First-principles data

Crystal; Space group; Theory; Result
BaLuCuSe3; Cmcm, No. 63; r2SCAN; "shear modulus 29 GPa; Young's modulus 74 GPa"
BaSc4Ir3Cu; P4/nmm, No. 129; r2SCAN; magnetization M 0.00 μ_B/atom
MnIr3; P63/mmc, No. 194; r2SCAN; average formation energy E_f for a vacancy set 1.83 eV
Ni2GaSn2; P-3m1, No. 164; r2SCAN; atomic volume 16.8 Å3/atom
In2Se2S; P3m1, No. 156; r²SCAN+rVV10; formation energy per atom -0.68 eV per atom
CaY3ZnInSe8; Pmn21, No. 31; r²SCAN+rVV10; atomic volume 28.1 Å3/atom
(10-1)-oriented Co3Sn4 surface; C2/m, No. 12; r2SCAN; surface energy γ 0.95 J m-2
W3Re2C4; P63/mmc, No. 194; r2SCAN; compression modulus 410 GPa